Calculated properties

Crystal, Space group, Theory, Result
triclinic C₁₆H₂₀Cl₂FeMnN₆O₂, P1̄, r2SCAN+rVV10, magnetisation 0.13 T
BaMnUO6, P312, r2SCAN+U, magnetisation 0.25 T
C18H20MnN4O6S2, P-1, r2SCAN+rVV10, magnetisation 0.12 T
monoclinic UTl₄Se₄, C2/m, r2SCAN+rVV10, magnetisation 0.085 T
rhombohedral UAgF₆, R3̄, r2SCAN+U, magnetisation 0.083 T
Sc2CuGe, P21/m, r²SCAN, magnetisation 0.13 T; spin polarisation at Fermi level 40 %
rhombohedral Np₃BiRb₄Te₈, R3̄m, r2SCAN+rVV10, magnetisation 0.075 T
hexagonal Y₄ZnC₂Bi, P6̄m2, r²SCAN, magnetisation 0.079 T; spin polarisation at Fermi level -2 %